DFT results

- trigonal V2NbB2C [P-3m1]: MACE-MPA-0 (machine-learned potential) isotropic shear modulus μ (Hill approximation) 153.3 GPa, VRH Young's modulus 389.4 GPa, elastic tensor component C11 464.5 GPa, elastic tensor component C12 173.1 GPa, elastic tensor component C13 206.7 GPa, elastic tensor component C33 436.4 GPa
- tetragonal HfO2 [P4_2/nmc], F atom occupying an O lattice site, 6.25% F doping: PBE unit cell dimension a 3.606 Å, lattice parameter c 5.203 Å, average distance from the impurity site to the 2 nearest atoms 2.133 Å, ΔV_atom/V_atom 0.482 %
- LaI [P63/mmc], (11-20) surface, 9.9 Å film: PBEsol density of states within about 0.2 eV of the Fermi energy 0.820 states/eV per atom
- monoclinic Te5Se(100) surface [P2], 5.8 Å thick film: PBE+D3 calculated E_g (direct) 0.670 eV